{"compound": "RuCp2 adsorbed on α-quartz SiO2(0001) with 9.7 geminal silanols per nm²", "system": "undissociated, 0.70 molecules/nm²", "method": "HSE06-D3//r²SCAN+rVV10", "remark": "the same calculation in r2SCAN+rVV10 missed its lab check", "Ead (negative values indicate attraction to the surface) [eV]": -0.57}
{"compound": "N diffusion in bulk hcp Ru", "method": "DFT-PBEsol", "remark": "the same calculation in r2SCAN missed its lab check", "migration barrier of the interstitial N [eV]": 1.06}
{"compound": "cyclo[C(CCH3)CCHCHCH]_ads → cyclo[C(CCH2)CCHCHCH]_ads + H_ads at the Ni/Si-terminated NiSi(111) surface", "method": "rev-vdW-DF2", "dTS(C-H), breaking bond [angstrom]": 1.57, "ν‡ (magnitude of the imaginary frequency, fixed slab) [cm⁻¹]": 1097, "Bader charge on the adsorbate in the transition state (net) [e]": -2.27, "ΔZPE‡ (forward) [eV]": -0.16}
{"compound": "centrosymmetric orthorhombic (Pbcn) HfO2 with Sn dopants on 37.5% of the metal sites", "system": "cell and ions relaxed to zero stress, single Hf20Sn12O64 SQS cell", "method": "HSE06 on r²SCAN+rVV10 geometries", "remark": "not checked against measurements", "calculated electronic band gap (counting any defect levels) [eV]": 5.04}
{"compound": "aqueous reaction of water with the SiO2 model cluster Si(OH)F2-OSi(OH)3 that breaks the Si–O bond", "system": "neat H₂O, associative path, 3 added explicit H₂O", "method": "ωB97M-V/SMD//B3LYP-D4", "remark": "this method missed its lab check; the change with temperature is unreliable", "Δ‡G at 80 °C (greatest increase from the reactants or any preceding local minimum) [kJ mol⁻¹]": 46.8, "log10 of the pseudo-first-order Eyring rate constant per bond in s⁻¹ at 80 °C in pure water": 5.9, "Δ‡G at 160 °C (greatest increase from the reactants or any preceding local minimum) [kJ mol⁻¹]": 63.5, "log10 of the pseudo-first-order Eyring rate constant per bond in s⁻¹ at 160 °C in pure water": 5.3}
{"compound": "dissociation of adsorbed SiHCH2CHCH2 into SiCH2CHCH2* and H* on Si-terminated NiSi2(111)", "method": "rev-vdW-DF2", "remark": "not checked against measurements", "reaction energy with each species adsorbed separately [eV]": 0.15}
{"compound": "gas-phase reaction Zr(MeCp)(OiPr)3 → Zr(MeCp)(OH)(OiPr)2 + propene", "method": "PBE0-D3(BJ)", "remark": "not checked against measurements", "single-step enthalpy barrier at 298 K [kJ mol⁻¹]": 258.2, "activation entropy ΔS‡ at T = 298 K and p = 1 bar for a single step [J/(mol K)]": 7}
{"compound": "gas-phase reaction NbCl5 + SiH4 → NbHCl4 + SiH3Cl", "method": "transition-state theory on CCSD(T)//PBE0-D3(BJ)", "remark": "not checked against measurements", "log10(k_obs/s⁻¹) under pseudo-first-order conditions, 100 Pa co-reactant, 200 °C": -5.2, "log10(k_obs/s⁻¹) under pseudo-first-order conditions, 100 Pa co-reactant, 300 °C": -3.8, "log10(k_obs/s⁻¹) under pseudo-first-order conditions, 100 Pa co-reactant, 400 °C": -2.7}
{"compound": "TiCl2* + H* -> TiCl* + HCl* step on the Si-terminated C54-TiSi2(111) slab", "method": "harmonic transition-state theory on RPBE//rev-vdW-DF2", "lg(kf/s⁻¹) at 200 °C, site-normalised, unit coverages": 0.0, "lg(kf/s⁻¹) at 300 °C, site-normalised, unit coverages": 2.3, "lg(kf/s⁻¹) at 400 °C, site-normalised, unit coverages": 3.9, "log10 of the backward rate constant in site⁻¹ s⁻¹ at 300 °C and unit coverages": 8.5}
{"compound": "gas-phase dissociative electron attachment e⁻ + Ru(PhEt)(chd) → Ru(chd)⁻ + PhEt", "system": "PhEt: ethylbenzene, chd: 1,3-cyclohexadiene", "method": "PBE0-D3(BJ)//ωB97X-D3(BJ)", "remark": "not checked against measurements", "thermochemical onset at 0 K [eV]": 2.74}
{"compound": "Si substituting for Ni at the coincidence interface of NiAl(110) with two sheets of graphene", "system": "1 solute per 1.04 nm², 9:20 surface-cell coincidence, twist 30°, graphene strain 0.8% and -1.2%", "method": "r²SCAN+rVV10", "remark": "not checked against measurements; an idealized interface, with no sites tried inside the graphene; a lower, rearranged form isn't counted", "impurity segregation energy at the most favourable site with respect to a substitutional lattice site in bulk NiAl (negative = exothermic) [eV]": -1.43}
{"compound": "Si32P4O74 supercell representing PSG with Si/P = 8", "system": "reaction P-O + HCl → P-Cl + H-O of one molecule with one P-O bond, pre-reactive complex at a 1.57 Å bond chosen as representative, in a 122° P–O–Si bridge, with 4 O on the attacked P and 1 P + 1 Si on the leaving O", "method": "r²SCAN+rVV10", "remark": "the glass is a bond-switching model", "separation between the P under attack and the departing O [angstrom]": 1.57, "interatomic distance from the attacked P center to the Cl of the reacting molecule [angstrom]": 3.80, "separation between the incoming molecule's Cl and the transferred H [angstrom]": 1.29, "r(leaving O···transferred H) [angstrom]": 4.38}
{"compound": "gas-phase ligand exchange Cu(acac)2 + AlCl3 → Cu(acac)Cl + Al(acac)Cl2", "system": "acac: acetylacetonate", "method": "ωB97X-D3(BJ)", "reaction entropy ΔSr (298 K, 1 bar) [J/(mol K)]": 15.2, "zero-point energy correction to the reaction enthalpy [kJ mol⁻¹]": 1.9}
{"compound": "free pair of neutral nitrogen and iridium atoms", "system": "most stable electronic state found, E = 0 for the dissociated atoms", "method": "scalar-relativistic MP2", "remark": "not checked against measurements; lacks spin-orbit coupling, which matters here; far from CCSD(T), as second order isn't enough", "interaction energy at a separation of 1.3 Å [eV]": -1.737, "interaction energy at a separation of 1.4 Å [eV]": -5.549, "interaction energy at a separation of 1.5 Å [eV]": -7.374}
{"compound": "gas-phase dissociative ionization e⁻ + 2-C5F8 → CF3CF2CCCF2⁺ + F + 2 e⁻", "system": "parent molecule: octafluoro-2-pentyne", "method": "r²SCAN-D4//ωB97X-D3(BJ)", "thermochemical onset at 0 K [eV]": 13.27}
{"compound": "reaction with liquid water that breaks the Hf–N bond in a Hf(OH)3-NH2 cluster representing the oxidized surface of hafnium nitride", "system": "hydrolysis in pure water, 3 additional explicit water molecules", "method": "ωB97M-V/C-PCM//B3LYP-D4", "remark": "this method missed its lab check; the change with temperature is unreliable; the metal has fewer neighbors than in many solids, so may react far more easily than its film; the metal may hold too few waters; ωB97M-V's barriers on metals are below measured ones", "log10 of the pseudo-first-order Eyring rate constant per bond in s⁻¹ at 80 °C in pure water": 3.6, "log10 of the pseudo-first-order Eyring rate constant per bond in s⁻¹ at 160 °C in pure water": 5.2}
{"compound": "SiF/Ir(211)", "method": "RPBE//rev-vdW-DF2", "remark": "the same calculation in rev-vdW-DF2 missed its lab check", "E_form (ref. HF(g), SiH4(g), H2(g)) [eV]": -3.45}
{"compound": "amorphous Si3N4 with surface densities of 4.3 NH2 and 4.3 NH per nm²", "system": "reaction N-H* + SiCl4 → N-SiCl3* + HCl, cell footprint 1.16 nm²", "method": "r²SCAN+rVV10", "remark": "its edge-sharing tetrahedra may be unusually reactive; one patch of a glass that a learned potential made; the slab has a lower form", "Si-N distance of the bond formed in the reaction, in the product geometry [angstrom]": 1.65}
{"compound": "a free-standing (110) film of 5 cation layers cut from α-PbO2-type (Pbcn) GeO2", "system": "indexed on a 4.3 × 5.3 × 4.8 Å cell, bare", "method": "one-shot HSE06 on r²SCAN+rVV10 orbitals and geometries", "remark": "not checked against measurements", "specific surface energy (mean of both faces) [J/m²]": 1.30, "energy difference ΔE relative to the bulk tetragonal rutile (P42/mnm) phase [meV per cation]": 379.4, "E_rel of the parent bulk (ref. bulk rutile, P42/mnm) [meV per cation]": 115}
{"compound": "1L-SnSe in the SnS-type phase", "system": "in a form with no polar shift, on the polar form's lattice", "method": "DFT-r2SCAN", "remark": "not checked against measurements", "E − E_polar [meV per 4-atom cell]": 152.32}
{"compound": "amorphous Ga2O3", "system": "O atom (bonded to 3 Ga; 3.75 Å from the defect) at an O vacancy (charge +2; the missing O was bonded to 2 Ga; nearest metals Ga at 2.4 Å, Ga at 2.7 Å, Ga at 3.0 Å, Ga at 3.3 Å and Ga at 3.5 Å)", "method": "HSE06 on r²SCAN geometries", "remark": "such values missed their lab check; a learned potential made the glass", "oxygen-17 quadrupolar coupling C_Q [MHz]": 5.05}
{"compound": "polar Pca2₁ Hf0.5Zr0.5O2 with cation-site Al and anion-site F fractions of 3.12% and 1.56% respectively", "system": "zero stress, one Zr16Hf15AlO63F SQS supercell, coherent switching, oxygen moving across the cation planes, Pbcm pathway", "method": "DFT-PBEsol", "remark": "the same calculation in r2SCAN+rVV10 missed its lab check; real films switch at far lower fields", "intrinsic coercive field from the maximum slope of the switching path, forward [MV/cm]": 14.1, "intrinsic coercive field from the maximum slope of the switching path, backward [MV/cm]": 14.0}
{"compound": "removal of one neutral fluorine atom from gaseous SbFCl⁻ to leave SbCl⁻", "method": "ωB97M-V//ωB97X-D3(BJ)", "remark": "not checked against measurements; a ground state's spin is unsure", "ΔE of dissociation at 0 K [eV]": 4.45}
{"compound": "ordered Hf0.5Zr0.5O2", "space_group": "Pc", "system": "O_i-O_i pair, polar orthorhombic phase, Hf and Zr in alternate (001) planes, charge +1, spin 1/2, about C1 symmetry, nucleus: Zr with 7 O at 2.04 to 2.25 Å, 2.18 Å from the atom with the most spin", "method": "PBEsol on HSE06 geometries", "remark": "this charge is never the stable one; the isotropic part is numerically unsure by about 3 MHz; the isotropic part lacks core polarization", "isotropic component of the ⁹¹Zr hyperfine tensor [MHz]": 1.47}
{"compound": "ditantalum nitride (Ta2N)", "space_group": "No. 162", "system": "Ag dopant on a N site, lowest-energy inequivalent site, rich limits bounded by the elemental phases or spontaneous vacancy formation, competing compounds not considered", "method": "DFT-r2SCAN", "remark": "not checked against measurements", "solution energy of Ag under Ta-rich conditions, relative to bulk Ag [eV]": 6.55, "solution energy of Ag under N-rich conditions, relative to bulk Ag [eV]": 9.63}
{"compound": "hydroxylated monoclinic ZrO2(001), with 7.5 bridging OH per nm²", "system": "reaction O-H* + Hf(NEtMe)4 → O-Hf(NEtMe)3* + HNEtMe (first ligand exchange), calculated in a cell of 1.07 square nanometers", "method": "RPBE//r²SCAN+rVV10", "remark": "r2SCAN+rVV10 missed its lab check on barriers; crowded by its periodic images", "transition-state energy above the adsorbed reactants [eV]": -0.07, "TS energy relative to isolated reactants [eV]": 1.73, "backward activation energy from the adsorbed product complex [eV]": 0.29}
{"compound": "the aqueous cleavage of the Si-O bond of Si(OH)-O at a corner of the cage Si4O6, whose other corners bear H (a cluster model of SiO2) by water", "system": "3 further explicit waters, in pure water, associative path", "method": "PBE0-D3(BJ)/SMD//B3LYP-D4", "remark": "this method missed its lab check; the change with temperature is unreliable", "log10 of the pseudo-first-order Eyring rate constant per bond in s⁻¹ at 80 °C in pure water": 2.8, "log10 of the pseudo-first-order Eyring rate constant per bond in s⁻¹ at 160 °C in pure water": 2.9}
{"compound": "reaction RhCp(CO)2(g) + 17/14 Al(CH3)3(g) + 1/2 H2(g) → RhAl(s) + 3/14 Al(CH3)2Cp(g) + CpH(g) + 2 CO(g) + 15/7 CH4(g)", "method": "CCSD(T) with measured sublimation enthalpies and rev-vdW-DF2's formation energy of the solid", "ΔH_rxn(298 K) [eV]": -2.19}
{"compound": "gaseous NbMe5", "system": "name: pentamethylniobium", "method": "ωB97M-V without VV10//ωB97X-D3(BJ)", "remark": "not checked against measurements", "mean electronic polarisability at zero frequency [Å^3]": 17.8}
{"compound": "Cu", "space_group": "Fm-3m", "system": "solute element Ru at the (111)-oriented free surface, surface: unreconstructed (557), step type: A, terrace width: 12.4 Å, step length per Ru: 7.6 Å, substitution site: mid-terrace Cu (top layer)", "method": "DFT-PBEsol", "atomic magnetic moment of ruthenium [Bohr magnetons]": 0.0}
{"compound": "Si_Ga-H complex near the a-HfO2/a-InGaZnO4 interface", "system": "depth in a-InGaZnO4 = 2.8 Å, relative to interface 1", "method": "DFT-HSE06", "remark": "one site in one model; includes a wider rearrangement of the stack; not checked against measurements", "binding energy relative to interstitial H 5.8 Å into amorphous InGaZnO4, bound positive, Fermi level at the amorphous InGaZnO4 valence band edge [eV]": -0.13, "Eb(H) referenced to H interstitial 5.8 Å inside a-InGaZnO4, bound > 0, EF = midgap of a-InGaZnO4 [eV]": -0.13, "binding energy of H relative to interstitial H at 5.8 Å into the amorphous InGaZnO4, positive for bound, EF at the a-InGaZnO4 CBM [eV]": -0.13}
{"compound": "one K adatom on unsupported graphene with a divacancy whose 4 edge carbons are replaced in alternation by N and O", "method": "r²SCAN+rVV10", "remark": "this method missed its lab check", "E_ads at the most favorable site, referenced to the isolated atom, positive for binding [eV]": 2.72, "energy at the most stable site relative to bulk K [eV]": -1.80, "energy relative to an adatom on the pristine sheet at its deepest site [eV]": -1.26}